Simulation summary

* GeBiSbS4, isolated sheet: DFT-PBE ionization energy 5.90 eV
* CdGeBr6, isolated sheet: DFT-HSE06 ionization energy 7.78 eV
* Sn4S3Se, isolated sheet, +1.5% biaxial strain in its plane: HSE06@PBE (remark: doubtful) ionization energy 4.54 eV
* MoSeTe, isolated sheet, +0.75% uniaxial strain in its plane, at right angles to a shortest lattice vector: HSE06@PBE (remark: doubtful) ionization energy 5.57 eV
* BiSnSbTe4, isolated sheet, -1.5% biaxial strain in its plane: PW91 ionization energy 4.96 eV
* GeSb2Se4, sheet: DFT-r2SCAN (remark: doubtful) ionization energy 4.96 eV
* Sn2Si4As3P3, sheet: DFT (LDA) ionization energy 5.52 eV
* InSbSeTe2, isolated sheet: PBE+D3(BJ) (remark: doubtful) ionization energy 4.86 eV
* TiSnS4 (titanium tin sulfide), isolated sheet: DFT-HSE06 (remark: doubtful: the step to a band edge, which was taken from another method's bands, may not hold here) ionization energy 6.86 eV
* HfSnS4 (hafnium tin sulfide), isolated sheet: DFT-PBE ionization energy 6.54 eV
* Zr2SSe3, isolated sheet: DFT-r2SCAN ionization energy 6.17 eV
* InYTe2Cl2, isolated sheet, +2.4% biaxial strain in its plane: DFT-HSE06 (remark: doubtful) ionization energy 6.39 eV